r²SCAN run on cadmium mercury zinc sulfide CdHgZn2S4 in P-42m finished: mean atomic volume = 22.4 A^3/atom
GGA-PBEsol run on CaMg2Sb2 in P-3m1, at 6 GPa finished: G_VRH = 33.36 GPa, Young's modulus E in the Hill approximation = 85.64 GPa, C11 = 112.7 GPa, C12 = 50.20 GPa, C13 = 44.15 GPa
HSE run on cesium chloride CsCl2 in I4/mmm finished: computed E_g^dir = 3.375 eV
GAM run on BiSr4Te2Br in I4/mmm (remark: doubtful) finished: relative permittivity ε_r (electronic contribution, averaged over directions) = 6.779, polarization-averaged long-wavelength refractive index = 2.604
r2SCAN+D3(BJ) run on SrAgO2 in C2/m, -1.2% uniaxial strain along [001] finished: mean atomic volume = 15.1 A^3/atom
PET-MAD-S 1.6 (machine-learned potential) run on ordered SrSe0.8Te0.2 in I4/m finished: K_0 = 42 GPa
PBEsol+U run on Ca2MgCrO6 in I4/m finished: computed electronic band gap = 0.76 eV
HSE run on 4H-germanium finished: lowest optical phonon frequency at Γ (imaginary shown as negative) = 52.54 cm-1
PET-MAD-S 1.6 (machine-learned potential) run on sodium potassium gold arsenide NaKAuAs in Ama2 (remark: without LO-TO splitting) finished: highest-frequency Γ mode without LO–TO splitting = 215 cm-1
PBEsol+D4 run on rock-salt zinc(II) oxide finished: ε_s = 25.0; vs expt.: ZnO (P63mc): static permittivity 8.84 (300 K, for longitudinal acoustic mode)
HSE12s run on rock-salt SnSb in Fm-3m finished: density of states within about 0.4 eV of the Fermi energy = 0.343 states/eV per atom
vdW-DF2 run on Pb3ZnS2Se2 in Pmm2 finished: mean atomic volume = 29.9 A^3/atom
r2SCAN+D3(BJ) run on Pt2HfS3Se3 in P3m1 (remark: without LO-TO splitting) finished: highest-frequency Γ mode without LO–TO splitting = 331 cm-1
GGA-PBEsol run on barium lanthanum zirconium oxide BaLa2ZrO6 in R3 finished: volumetric mass density = 6.027 g/cm³, mean distance to the closest neighbouring atom = 2.213 angstrom, lattice parameter a = 6.076 angstrom, c lattice constant = 15.57 angstrom, mean bond length between the Ba site and its 6 nearest neighbours = 2.698 angstrom
PBE0+SOC run on lithium gallium aluminum selenide Li2GaAlSe4 in I-42m finished: computed electronic band gap = 3.27 eV
optB88-vdW run on LaAuS3 in P21/m finished: average electron effective mass = 0.42 m0
LDA+U run on beryllium zinc telluride BeZn2Te3 in P3m1, at 1 GPa (remark: without LO-TO splitting) finished: highest-frequency Γ mode without LO–TO splitting = 485 cm-1
PET-OMat-S (machine-learned potential) run on CdZn3SeS2Te in Cm finished: K_0 = 53 GPa
PET-OMat-S (machine-learned potential) run on Fe3Al2Pb in P-3m1 finished: G_VRH = 60.87 GPa, Young's modulus E in the Hill approximation = 159.0 GPa, C11 = 245.8 GPa, C12 = 102.9 GPa, C13 = 101.9 GPa, C33 = 157.4 GPa
HSE run on HgCd3Sb4As4 in R3m finished: mean atomic volume = 25.6 A^3/atom
GGA-PBEsol run on Ti4TaCN4 in P3m1 (remark: doubtful: the run may have ended in a false, metastable or unconverged electronic or spin state) finished: density of states within about 0.2 eV of the Fermi energy = 0.751 states/eV per atom, spin polarisation in the vicinity of the Fermi level = 5.99 %, largest local magnetic moment (spin contribution) = 0.204 μ_B
EV93 run on hafnium thorium bromide HfThBr8 in I-4m2 finished: relative permittivity ε_r (electronic contribution, averaged over directions) = 4.578, polarization-averaged long-wavelength refractive index = 2.139, signed birefringence (n_ε − n_ω) = -0.157
HSE run on PbSWO6 in P3, on the lattice of BaSWO6 finished: computed E_g^dir = 4.252 eV
GGA-PBEsol run on CaMgS2 in R-3m (remark: without LO-TO splitting) finished: highest-frequency Γ mode without LO–TO splitting = 313 cm-1
r²SCAN run on InAl2NAs2 in P3m1, -1% biaxial strain in the (0001) plane finished: lowest optical phonon frequency at Γ (imaginary shown as negative) = 58.26 cm-1
PET-OMat-S (machine-learned potential) run on intermetallic V2Sn in I4/mmm, -1% biaxial strain in the (100) plane (remark: without LO-TO splitting) finished: highest-frequency Γ mode without LO–TO splitting = 277 cm-1
r²SCAN run on intermetallic TiNbPt6 in P4/mmm finished: bulk resistivity at room temperature = 50.1 μΩ-cm
GGA-PBEsol run on intermetallic MgYScPt2 in I-4m2 finished: mean atomic volume = 20.3 A^3/atom
r²SCAN run on ZB indium(III) phosphide, +1.6% uniaxial strain along [110] finished: computed electronic band gap = 0.93 eV; vs expt.: unstrained InP (sphalerite, F-43m): band gap 1.3 eV
DFT-LDA run on Zn2Mg3Te5 in I-4m2 finished: computed electronic band gap = 1.67 eV
WC run on intermetallic ScAu4Al in F-43m finished: mean atomic volume = 18.8 A^3/atom
DFT-LDA run on cesium gallium selenide CsGaSe2 in C2 (remark: doubtful) finished: hole conductivity effective mass (directional harmonic mean) = 0.709 m0